Calculated properties

We ran RPBE//r²SCAN+rVV10 on an inhibitor layer of butanethiol (bound by BuSH → C4H9S* + H*) on clean CoSi$_{2}$(111) surface with Si-Co-Si trilayer termination (A = 1.10 nm² per cell) (remark: r2SCAN+rVV10 missed its lab check on layers' densities and losses) and found that its saturation coverage, until sites run out or further molecules gain over 1.1 eV less than the first is 2.7 molecules per nm².

When an inhibitor layer of butyl(dimethylamino)dimethylsilane (bound by SiMe2(nBu)(NMe2) + H* → SiC6H15* + C2H7N) on non-crystalline SiO$_{2}$ with 4.1 surface OH groups per square nanometer (A = 1.45 nm² per cell) is calculated with HSE06-D3(BJ)//r²SCAN+rVV10 (remark: r2SCAN+rVV10 missed its lab check on layers' densities and losses; one patch of a glass that a learned potential made; the slab has a lower form), the saturation coverage, until sites run out or further molecules gain over 0.6 eV less than the first is 2.1 molecules per nm².

We ran optB88-vdW//r²SCAN+rVV10 on an inhibitor layer of C6H6 (bound by C6H6 → C6H5* + ½ H2) on bare (110) face of tungsten (A = 1.48 nm² per cell) (remark: r2SCAN+rVV10 missed its lab check on layers' densities and losses) and found that its saturation coverage, until sites run out or further molecules gain over 2.0 eV less than the first is 3.4 molecules per nm².

We ran optB88-vdW//r²SCAN+rVV10 on an inhibitor layer of benzoic acid (bound by PhCOOH + NH2* → C7H5O2* + NH3) on amorphous Si3N4 with 4.3 NH2 and 4.3 NH per nm² (1.16 nm² cell) (remark: r2SCAN+rVV10 missed its lab check on layers' densities and losses; one patch of a glass that a learned potential made; the slab has a lower form) and found that its saturation coverage, until sites run out or further molecules gain over 0.6 eV less than the first is 4.3 molecules per nm².

We ran HSE06-D3(BJ)//r²SCAN+rVV10 on an inhibitor layer of aniline (bound by aniline → C6H6N* + H*, opening a bond of the surface) on Si(100)-(2×1), with one OH and one H on each dimer, and every OH on the same side of the row (1.18 nm² cell) (remark: r2SCAN+rVV10 missed its lab check on layers' densities and losses; this layer may not form) and found that its saturation coverage, until sites run out or further molecules gain over 0.5 eV less than the first is 2.5 molecules per nm².

We ran r²SCAN+rVV10 on an inhibitor layer of acetic acid (bound by AcOH → C2H3O* + O* + ½ H2) on bare (110) face of molybdenum (A = 1.54 nm² per cell) (remark: this method missed its lab check on layers' densities and losses; the first product reacted further) and found that its saturation coverage, until sites run out or further molecules gain over 1.7 eV less than the first is 3.9 molecules per nm².

We ran r²SCAN+rVV10 on an inhibitor layer of (dimethylamino)dimethyl(3,3,3-trifluoropropyl)silane (bound by SiMe2(C2H4CF3)(NMe2) → SiC7H15NF3* + ½ H2) on bare Ru(0001) (1.57 nm² cell) (remark: this method missed its lab check on layers' densities and losses) and found that its saturation coverage, until sites run out or further molecules gain over 1.3 eV less than the first is 1.9 molecules per nm².

When an inhibitor layer of trimethoxy(propyl)silane (bound by Si(nPr)(OMe)3 + H* → SiC5H13O2* + CH4O) on O-terminated TiN(111) with 1 ML O on the sites of the next N layer and H on 1/3 of the O atoms (A = 1.62 nm² per cell) is calculated with RPBE//r²SCAN+rVV10 (remark: r2SCAN+rVV10 missed its lab check on layers' densities and losses), the saturation coverage, until sites run out or further molecules gain over 0.5 eV less than the first is 1.8 molecules per nm².

When an inhibitor layer of 1,3-dimethylimidazol-2-ylidene (bound by IMe → IMe*) on non-crystalline Al$_{2}$O$_{3}$ with 7.2 surface OH groups per square nanometer (A = 1.11 nm² per cell) is calculated with HSE06-D3(BJ)//r²SCAN+rVV10 (remark: r2SCAN+rVV10 missed its lab check on layers' densities and losses; one more molecule would fit; one patch of a glass that a learned potential made; the slab has a lower form), the saturation coverage, until sites run out or further molecules gain over 0.5 eV less than the first is 0.9 molecules per nm².

When an inhibitor layer of butanal (bound by butanal + H* → C4H9O*) on hydroxylated monoclinic ZrO$_{2}$($\bar{1}$11) with 4.5 bridging OH nm⁻² (A = 1.33 nm² per cell) is calculated with ωB97M-V//r²SCAN+rVV10 (remark: r2SCAN+rVV10 missed its lab check on layers' densities and losses), the saturation coverage, until sites run out or further molecules gain over 0.5 eV less than the first is 3.0 molecules per nm².

We ran r²SCAN+rVV10 on an inhibitor layer of iodoethane (bound by EtI → C2H5* + I*) on non-crystalline HfO$_{2}$ with 6.7 surface OH groups per square nanometer (A = 1.19 nm² per cell) (remark: this method missed its lab check on layers' densities and losses; one patch of a glass that a learned potential made) and found that its saturation coverage, until sites run out or further molecules gain over 0.5 eV less than the first is 1.7 molecules per nm².

When an inhibitor layer of butanethiol (bound by BuSH + OH* → C4H9S* + H2O) on non-crystalline TiO$_{2}$ with 4.1 surface OH groups per square nanometer (A = 1.46 nm² per cell) is calculated with optB88-vdW//r²SCAN+rVV10 (remark: r2SCAN+rVV10 missed its lab check on layers' densities and losses; one patch of a glass that a learned potential made; the full layer is unfavourable at 200 °C and 100 Pa), the saturation coverage, until sites run out or further molecules gain over 0.6 eV less than the first is 2.7 molecules per nm².

We ran rev-vdW-DF2//r²SCAN+rVV10 on an inhibitor layer of aniline (bound by aniline → C6H6N* + ½ H2) on bare Cu(100) (1.01 nm² cell) (remark: r2SCAN+rVV10 missed its lab check on layers' densities and losses) and found that its saturation coverage, until sites run out or further molecules gain over 0.6 eV less than the first is 3.9 molecules per nm².

When an inhibitor layer of trimethoxy(propyl)silane (bound by Si(nPr)(OMe)3 + H* → SiC5H13O2* + CH4O) on Cu2O(100) with 5.6 bridging OH per nm² (a model of copper's native oxide) (1.43 nm² cell) is calculated with rev-vdW-DF2//r²SCAN+rVV10 (remark: r2SCAN+rVV10 missed its lab check on layers' densities and losses; this layer may not form), the saturation coverage, until sites run out or further molecules gain over 0.5 eV less than the first is 2.1 molecules per nm².

We ran rev-vdW-DF2//r²SCAN+rVV10 on an inhibitor layer of butanal (bound by butanal → C4H8O*) on amorphous MoO$_{3}$ with an OH density of 4.1 nm⁻², as a model of native Mo oxide (A = 1.46 nm² per cell) (remark: r2SCAN+rVV10 missed its lab check on layers' densities and losses; one patch of a glass that a learned potential made; some protons have moved; this layer may not form) and found that its saturation coverage, until sites run out or further molecules gain over 0.5 eV less than the first is 4.8 molecules per nm².